When Au1 Cu1 In2 Ni2 in Cmmm, no. 65 is calculated with DFT-r2SCAN, the volume is 17.1 Å³ per atom.

We ran DFT-PBEsol on SrCaCo4As4 in I422 and found that its volume is 15.8 Å³ per atom.

We ran DFT-PBEsol on Ni5 Pd4 in I4/m, no. 87 and found that its volume is 12.6 Å³ per atom.

We ran DFT (LDA) on Fe2Co5Ni2Si in P4/mmm and found that its volume is 9.8 Å³ per atom.

When Fe5Co6In in Immm (+0.8% biaxial strain in the (001) plane) is calculated with DFT-PBEsol, the volume is 11.7 Å³ per atom.

When Fe6GaGe in P4/mmm (+3% biaxial strain in the (001) plane) is calculated with TM, the volume is 11.9 Å³ per atom.

We ran EAM (force field) on Co3 Cu2 in R-3m, no. 166 and found that its volume is 11.4 Å³ per atom.

When Pd3 Y2 Zn1 in P4/mmm, no. 123 (+1% biaxial strain in the (001) plane) is calculated with PET-OMat-S (machine-learned potential), the volume is 19.5 Å³ per atom.